Computed values

alpha-AlF3 (R-3c), interstitial Fe / HSE06 (remark: the guest may have taken a host atom's site; this charge state isn't settled) / nearest-neighbour Fe–F distance, charge state +3 1.84 Å / nearest-neighbour Fe–F distance, charge state -1 1.96 Å / nearest-neighbour Fe–F distance, charge state -3 2.09 Å